First-principles data

Crystal & Symmetry & System & Functional & Theoretical smallest direct gap [eV] \\
\hline
Pb$_5$CdSeTe$_5$ & P3m1, #156 & - & r2SCAN & 1.103 \\
AlInSe$_3$ & R3m, #160 & - & r2SCAN+rVV10 & 1.697 \\
InAl$_7$As$_7$P & Cm, #8 & +3% biaxial strain in the (100) plane, other dimensions held & r2SCAN & 1.780 \\
In2Al5P3As4 & R3m & at 2 GPa & HSE06 & 1.965 \\